First-principles data

crystal	space group	system	method	remark	result
NbN	F-43m	fixed HfN cell	r2SCAN+rVV10	-	density of electronic states g(E) within roughly 0.2 eV on either side of the Fermi level 0.754 states/eV per atom
TiGe	P63/mmc	-	WC	-	density of electronic states g(E) within roughly 0.2 eV on either side of the Fermi level 0.310 states/eV per atom; mean Fermi velocity ⟨vF⟩ 3.087 10⁵ m/s
In6NBr3	Fm-3m	fixed Li6NBr3 cell	PBE+D4	-	density of electronic states g(E) within roughly 0.2 eV on either side of the Fermi level 0.543 states/eV per atom
Ti2NbN3	P-3m1	uniaxial strain ε = -1.5% along [0001]	GGA-PBE	-	density of electronic states g(E) within roughly 0.2 eV on either side of the Fermi level 0.448 states/eV per atom; E_strain 2.450 meV atom⁻¹; uniaxial stress (tension positive) -5.009 GPa
EuGeN2	P3m1	(0001)-plane biaxial strain: -1%	GGA-PBEsol	doubtful	density of electronic states g(E) within roughly 0.2 eV on either side of the Fermi level 0.771 states/eV per atom; spin polarisation of the electronic states near the Fermi level 88.37 %
TaVSe5	I4mm	under an applied pressure of 2 GPa	r²SCAN	-	density of electronic states g(E) within roughly 0.2 eV on either side of the Fermi level 0.462 states/eV per atom; spin polarisation of the electronic states near the Fermi level 59.42 %
CoAl3	Pm-3m	-	SCAN	-	density of electronic states g(E) within roughly 0.2 eV on either side of the Fermi level 0.339 states/eV per atom; mean Fermi velocity ⟨vF⟩ 5.968 10⁵ m/s
ReMoO6	P4/mmm	(001)-plane biaxial strain: -2%	r²SCAN	-	density of electronic states g(E) within roughly 0.2 eV on either side of the Fermi level 0.149 states/eV per atom; E_strain 23.40 meV atom⁻¹; average in-plane normal stress (+ tensile, − compressive) -15.01 GPa
YScSb4	Amm2	-3.6% biaxial (100) strain at constant perpendicular cell length	GGA-PBE	-	density of electronic states g(E) within roughly 0.2 eV on either side of the Fermi level 0.553 states/eV per atom
HfTiSe2Te2	-	isolated sheet, under an in-plane biaxial strain of -2%	r²SCAN	-	density of electronic states g(E) within roughly 0.2 eV on either side of the Fermi level 0.281 states/eV per atom
Fe4Co5Ni	Cmmm	-	GGA-PBE	-	density of electronic states g(E) within roughly 0.2 eV on either side of the Fermi level 0.928 states/eV per atom; spin polarisation of the electronic states near the Fermi level -62.58 %; maximum spin magnetic moment on a single atom 2.588 μ_B
HfNbTi2Si4	Pmmm	at 2.5 GPa	r²SCAN	-	density of electronic states g(E) within roughly 0.2 eV on either side of the Fermi level 0.506 states/eV per atom
VTiCN	R3m	uniaxial strain ε = +1.2% along [0001]	WC	-	density of electronic states g(E) within roughly 0.2 eV on either side of the Fermi level 0.425 states/eV per atom; mean Fermi velocity ⟨vF⟩ 4.179 10⁵ m/s
PdNiGe2	P21/m	-	WC+SOC	-	density of electronic states g(E) within roughly 0.2 eV on either side of the Fermi level 0.373 states/eV per atom
TaRu2Co	P4/mmm	-	rSCAN	-	density of electronic states g(E) within roughly 0.2 eV on either side of the Fermi level 1.033 states/eV per atom; mean Fermi velocity ⟨vF⟩ 4.115 10⁵ m/s
Ti3Hf2C2N3	Imm2	(001)-plane biaxial strain: +2%	LDA	-	density of electronic states g(E) within roughly 0.2 eV on either side of the Fermi level 0.346 states/eV per atom